DFT results

Task: estimate the ωB97X-D3(BJ) result for gaseous TaF5(thf) (name: pentafluoro(tetrahydrofuran)tantalum).
Answer: Hirshfeld atomic charge of Ta 0.87 e, minimum Hirshfeld charge on a single F atom -0.24 e, highest Hirshfeld charge on any F atom -0.20 e and Hirshfeld charge on the tetrahydrofuran ligand 0.32 e

Q: What does ωB97X-D3(BJ) give for gaseous Ta(iPr)F4⁻ (doublet, anion of: tetrafluoro(isopropyl)tantalum)?
A: The Hirshfeld atomic charge of Ta is 0.58 e, the Hirshfeld partial charge of the i-Pr group is -0.32 e, the minimum Hirshfeld charge on a single F atom is -0.32 e, the highest Hirshfeld charge on any F atom is -0.31 e, the Hirshfeld spin population ρ_spin(Ta) is 0.81 and the Hirshfeld spin population on the isopropyl ligand is 0.07.

Task: estimate the ωB97X-D3(BJ) result for gaseous Ta(NEtMe)3 (name: tris(ethylmethylamido)tantalum).
Answer: Hirshfeld atomic charge of Ta 0.29 e, least positive Hirshfeld charge on one ethylmethylamido ligand -0.11 e and most positive Hirshfeld charge on one ethylmethylamido ligand -0.09 e